compound; symmetry; case; method; remark; result
formation of [LaF3(OH)(H2O)3]⁻ from aqueous [LaF3(H2O)5] with release of H2O and H⁺; -; -; ωB97M-V/SMD//B3LYP-D4 with 12 explicit outer waters; "this method missed its lab check; the method's mean absolute error on like measurements is 1.6 log units"; "pK_a at 25 °C 14.3; ΔG°_rxn(25 °C) 81.6 kJ mol⁻¹"
a-InGaZnO4 at a low density of 5.53 g/cm³; -; In atom (bonded to 6 O at 2.07 to 2.65 Å), defect-free, melt-quenched sample 6; HSE06 on r²SCAN geometries; "such values missed their lab check, which had only other elements; a learned potential made the glass"; ¹¹⁵In nuclear quadrupole coupling constant (C_Q) 345 MHz
alpha-quartz silica; P3_221, no. 154; Na in an interstitial position (Na_i), total magnetization (μB): 1 for q = 0, 0 for q = -1, metastable minimum for q = -1; DD-r²SCAN; "one charge is never the lowest (negative U); such values missed their lab check"; "relaxation energy in charge state 0, from the equilibrium geometry of charge state -1 3.73 eV; relaxation energy in charge state -1, from the equilibrium geometry of charge state 0 2.05 eV"
bare alpha-Al2O3(0001); -; reaction AlCl3(CO)* + 3 H* (on O) → Al vacancy holding 3 H + AlCl3(CO)(g) at a top Al atom (originally bonded to 3 O), 1.37 nm² supercell; rev-vdW-DF2//r²SCAN+rVV10; "not checked against measurements; a state may be metastable"; E_des of the etch product 2.70 eV
entrance-channel complex of the gas-phase In(CH3)3 + Zn(C2H5)2 → In(C2H5)(CH3)2 + Zn(C2H5)(CH3) exchange reaction; -; singlet state; ωB97X-D3(BJ); -; "molar entropy at 298 K and 1 bar referenced to the isolated reactants -184.4 J/(mol K); net Hirshfeld charge on the first reactant moiety -0.08 e"
bixbyite indium oxide; Ia-3, no. 206; vacant In site (Va_In), 6-coordinate In site, mean In–O bond length 2.19 Å, spin-only moments 2 μB (charge +1) and 1 μB (charge 0); HSE06; "the same atoms are lower as another defect; such values missed their lab check"; "relaxation energy in charge state +1, from the equilibrium geometry of charge state 0 0.81 eV; mean number of phonons emitted (Huang–Rhys factor) on relaxing in charge state +1 from the charge 0 geometry 25; ħΩ (charge +1, +1/0 configuration coordinate) 27 meV; relaxation energy in charge state 0, from the equilibrium geometry of charge state +1 1.10 eV; mean number of phonons emitted (Huang–Rhys factor) on relaxing in charge state 0 from the charge +1 geometry 32; ħΩ (charge 0, +1/0 configuration coordinate) 31 meV"
a-HfO2 slab with 6.7 surface OH per nm²; -; "reaction [C2H5O]* + Hf(OtBu)4 → OtBu* + [C2H5O]Hf(OtBu)3 (Hf(OtBu)4 = tetrakis(tert-butoxo)hafnium) at a full inhibitor layer of ethanol (bound by EtOH + OH* → C2H5O* + H2O; 5.9 per nm²), supercell area 1.19 nm², p_gas = 10 Pa"; transition-state theory on r²SCAN+rVV10; "not checked against measurements; from a constrained structure, not a true saddle; one patch of a glass that a learned potential made; the constraint may raise the top; with estimated vibrations"; log10 γ (γ = reaction probability per collision) at 250 °C -31.2
TiCl4⁺ + PH3 + 2e⁻ channel in electron ionization of gas-phase TiCl4(PH3); -; -; ωB97M-V//ωB97X-D3(BJ); not checked against measurements; minimum energy thermochemically required for the reaction at 0 K 11.44 eV
reaction Mo(C6H6)(CO)3* + O* → Mo(CO)3* + cyclo[CH(O)CHCHCHCHCH]* on Mo(110); -; -; r²SCAN+rVV10//rev-vdW-DF2; "the same calculation in rev-vdW-DF2 missed its lab check; only an estimate, as no saddle converged"; energy barrier measured from the isolated adsorbed reactants 3.52 eV
electron-impact ion-pair formation from gas-phase WOI2 giving WI2⁺ and O⁻; -; -; PBE0-D3(BJ)//ωB97X-D3(BJ); not checked against measurements; minimum energy thermochemically required for the reaction at 0 K 13.78 eV
Rh2Si; Pnma, no. 62; -; PBEsol; not checked against measurements; "ρ₀λ product along a (constant mean free path approximation) 13.0 ×10⁻¹⁶ Ω m²; ρλ along the b axis at constant λ 15.0 ×10⁻¹⁶ Ω m²; resistivity–mean free path product for transport along c, constant-λ approximation 11.8 ×10⁻¹⁶ Ω m²; product of bulk resistivity and electron mean free path, averaged over current directions, with constant mean free path 13.1 ×10⁻¹⁶ Ω m²"
bare Ir(111) surface; -; "O atom (in C4MoO4; bonded to C; O-C 1.17 Å; one of 2 alike) of reacted Mo(CO)6 (split into C4MoO4 (on Ir) and 2 × CO (on Ir)), at a coverage of 0.98/nm²"; r²SCAN on r²SCAN+rVV10 geometries; other products may be lower; "ground-state QTAIM charge of O -1.14 e; Bader charge of O with the core hole (hole charge included) -0.74 e; gain in QTAIM electron population of the adsorbate due to the core hole (exaggerates the charge transfer) 0.85; max–min spread in initial-state O 1s chemical shifts among like atoms 0.32 eV"
reaction cyclo[CH2CH2CH2CHCHCH]* → chd* + H* on Ru/Si-terminated CsCl-type RuSi(110); -; chd: 1,3-cyclohexadiene; r²SCAN+rVV10//rev-vdW-DF2; not checked against measurements; reaction energy E_rxn, non-interacting separate adsorbates -0.07 eV
Ru monomer on bare AlN(10-10); -; -; rev-vdW-DF2; "the same calculation in r2SCAN+rVV10 missed its lab check on metal adatoms; functionals disagree on its spin"; ΔE_ads from the free atom (negative = exothermic) -3.567 eV
gallium zinc oxide (amorphous, 1 Ga per 2 Zn); -; "O atom (bonded to 3 Ga; 3.67 Å from the defect) at interstitial H (charge -1; as a hydroxyl; nearest metals Ga at 2.3 Å, Ga at 2.5 Å, Ga at 2.6 Å, Zn at 3.1 Å and Zn at 3.1 Å)"; HSE06 on r²SCAN geometries; "such values missed their lab check; a learned potential made the glass; metals trap two of the electrons, and in HSE06 such forms are almost never as stable as charge +1"; oxygen-17 quadrupolar coupling C_Q 6.21 MHz
β-Si3N4(0001) with a mixed termination of 6.0 NH2 nm⁻² and 6.0 NH nm⁻²; -; etch step (*N)2(*NH)SiBr + HF(g) + H2O(g) → (*N)2(*NH)SiF + HBr(g) + H2O(g) (HF replacing Br, with H2O as the proton's relay), cell area 1.50 nm²; r²SCAN+rVV10; not checked against measurements; "simultaneous adsorption energy of both reactant molecules (below zero when bound) -1.21 eV; reaction energy from separated reactants to separated products -0.60 eV; ΔE (separated reactants → adsorbed products) -1.42 eV; total desorption energy of the two gaseous products 0.82 eV"